When V6IrSi (Pm-3) is calculated with r2SCAN meta-GGA, the magnetic moment per atom is 0.00 μB/atom.

We ran r2SCAN meta-GGA on YbAgPb (P-6m2) and found that its magnetic moment per atom is 0.00 μB/atom.

When SrS4O13 (P1) is calculated with r2SCAN+rVV10, the magnetic moment per atom is 0.00 μB/atom.

We ran r2SCAN+rVV10 on Cs2PdH4 (P4_2/mnm) and found that its magnetic moment per atom is 0.00 μB/atom.